TASK on r2SCAN geometries predicts that Zn₂SnO₄ (P₄₁₂₂) with 6.25% of the O sites occupied by Cl (3.1×10²¹ cm⁻³) (periodic array of neutral dopants, site beside 3 Zn and 1 Sn, at the undoped r2SCAN lattice, no spin-orbit coupling) (remark: the same calculation in HSE06 missed its lab check) has a computed band gap change of the undoped host at the same electron concentration in a jellium background of -0.104 eV, a blue shift of the absorption edge of the undoped host at the same electron concentration in jellium of 1.738 eV, an optical effective mass for the same electron doping modelled by a uniform neutralising background instead of dopants of 0.605 m₀ and an unscreened plasma energy ħω_p of the undoped host at the same electron density in jellium of 2.65 eV.
HSE06 on r2SCAN geometries gives GaP (space group F-43m) doped with 7.7×10²⁰ cm⁻³ C occupying 3.12% of the P sublattice (neutral dopants in a periodic supercell, undoped r2SCAN lattice parameters, without SOC) (remark: this method missed its lab check) a computed energy gap change of the dopant-free host with an equal number of holes in a homogeneous neutralizing background of 0.001 eV, an optical mass of the pristine host at the same hole density with compensating jellium of 0.449 m₀ and an unscreened free-carrier plasma energy of the dopant-free host under p-type jellium doping to the same carrier concentration of 1.54 eV.
TASK on r2SCAN geometries predicts that bulk ZnTe (F-43m) in which Cu substitutes for 6.25% of the Zn (N_Cu = 1.1×10²¹ cm⁻³) (ordered neutral dopants, r2SCAN+rVV10 lattice parameters of the pristine host, spin-orbit coupling neglected) (remark: the same calculation in HSE06 missed its lab check) has a computed energy gap change of the dopant-free host with an equal number of holes in a homogeneous neutralizing background of 0.024 eV, an upward shift of the absorption onset energy (pristine host, same hole density, uniform neutralising background) of 0.474 eV, an optical mass of the pristine host at the same hole density with compensating jellium of 0.542 m₀ and an unscreened free-carrier plasma energy of the dopant-free host under p-type jellium doping to the same carrier concentration of 1.68 eV.
TASK on r2SCAN geometries gives the P6₃mc phase of AlN with 1.39% of its nitrogen atoms replaced by oxygen (6.7×10²⁰ cm⁻³) (neutral dopants in a periodic supercell, undoped r2SCAN lattice parameters, without SOC) (remark: the same calculation in HSE06 missed its lab check) a computed band gap change of the undoped host at the same electron concentration in a jellium background of -0.030 eV.
r2SCAN gives InAlP₂ (P-4m2) with Te replacing 6.25% of the P atoms, i.e. 1.4×10²¹ Te atoms per cm³ (ordered alloy phase, periodic dopants in the neutral charge state, undoped r2SCAN lattice vectors, spin-orbit effects omitted) (remark: the same calculation in HSE06 missed its lab check) a computed band gap change of the undoped host at the same electron concentration in a jellium background of -0.021 eV.
TASK on r2SCAN geometries predicts that InGaZnO4 (R3m) with Ta on 6.25% of the Zn sites (7.7×10²⁰ cm⁻³) (crystal with Ga and Zn in separate layers, periodic array of neutral dopants, at the undoped r2SCAN lattice, site symmetry m, no spin-orbit coupling) (remark: the same calculation in HSE06 missed its lab check) has a computed band gap change of the undoped host at the same electron concentration in a jellium background of -0.054 eV, a blue shift of the absorption edge of the undoped host at the same electron concentration in jellium of 1.639 eV, an optical effective mass for the same electron doping modelled by a uniform neutralising background instead of dopants of 0.603 m₀ and an unscreened plasma energy ħω_p of the undoped host at the same electron density in jellium of 2.29 eV.
HSE06 on r2SCAN geometries gives GaAlAs₂ (P-4m2) at a substitutional S doping level of 1.4×10²¹/cm³ (6.25% of As positions) (ordered alloy phase, periodic dopants in the neutral charge state, undoped r2SCAN lattice vectors, spin-orbit effects omitted) (remark: this method missed its lab check) a computed band gap change of the undoped host at the same electron concentration in a jellium background of -0.018 eV.